Simulation summary

Calculations on hexagonal Ba2SrSi6 [P6/mmm] with r2SCAN yield a number of electrons in occupied 5p states per Ba atom of 6.0, a mean energy of the filled barium 5p states measured from the Fermi level of -13.65 eV, a number of electrons in occupied 3p states per Si atom of 3.3 and a mean energy of the filled silicon 3p states measured from the Fermi level of -3.75 eV.
With r2SCAN, we obtain for monoclinic Cu2NiGeS4 [C2] a number of electrons in occupied 4p states per Ge atom of 2.2, a number of electrons in occupied 3p states per S atom of 4.8 and a centroid of the occupied S 3p PDOS (E_VBM = 0) of -4.31 eV.
Calculations on monoclinic K2BiSbS4 [P2/m] with r2SCAN+rVV10 yield a number of electrons in occupied 3p states per K atom of 6.0, a centroid of the occupied K 3p PDOS (E_VBM = 0) of -13.45 eV, a number of electrons in occupied 6s states per Bi atom of 2.0, a centroid of the occupied Bi 6s PDOS (E_VBM = 0) of -9.84 eV, a number of electrons in occupied 6p states per Bi atom of 2.1 and a number of electrons in occupied 5s states per Sb atom of 2.0.
With r2SCAN+U, we obtain for monoclinic Sr2Cr2O7 [C2/m] a number of electrons in occupied 3d states per Cr atom of 3.9, a centroid of the occupied Cr 3d PDOS (E_VBM = 0) of -4.83 eV, a number of electrons in occupied 2p states per O atom of 4.9 and a centroid of the occupied O 2p PDOS (E_VBM = 0) of -3.86 eV.
With r2SCAN, we obtain for Y5ScAg6 [Cmmm] a number of electrons in occupied 4d states per Y atom of 2.2, a mean energy of the filled yttrium 4d states measured from the Fermi level of -1.92 eV, a number of electrons in occupied 3d states per Sc atom of 1.7, a mean energy of the filled scandium 3d states measured from the Fermi level of -1.58 eV, a number of electrons in occupied 4d states per Ag atom of 9.7 and a mean energy of the filled silver 4d states measured from the Fermi level of -5.24 eV.
Calculations on NaB12CP [Ima2] with r2SCAN yield a number of electrons in occupied 2p states per B atom of 2.4, a number of electrons in occupied 2p states per C atom of 3.4, a centroid of the occupied C 2p PDOS (E_VBM = 0) of -3.96 eV, a number of electrons in occupied 3p states per P atom of 3.1 and a centroid of the occupied P 3p PDOS (E_VBM = 0) of -4.36 eV.
Calculations on monoclinic C6H24I2N4O2 [P2_1/c] with r2SCAN+rVV10 yield a number of electrons in occupied 2p states per C atom of 2.9, a centroid of the occupied C 2p PDOS (E_VBM = 0) of -5.57 eV, a number of electrons in occupied 1s states per H atom of 0.6, a centroid of the occupied H 1s PDOS (E_VBM = 0) of -6.32 eV, a number of electrons in occupied 2p states per O atom of 5.0 and a centroid of the occupied O 2p PDOS (E_VBM = 0) of -4.29 eV.
With r2SCAN, we obtain for monoclinic Ti2Pt2SnSi [Pm] a number of electrons in occupied 3d states per Ti atom of 2.8, a centroid of the occupied Ti 3d PDOS (E_VBM = 0) of -1.84 eV, a number of electrons in occupied 5d states per Pt atom of 8.8, a centroid of the occupied Pt 5d PDOS (E_VBM = 0) of -4.22 eV, a number of electrons in occupied 5s states per Sn atom of 1.4 and a centroid of the occupied Sn 5s PDOS (E_VBM = 0) of -7.74 eV.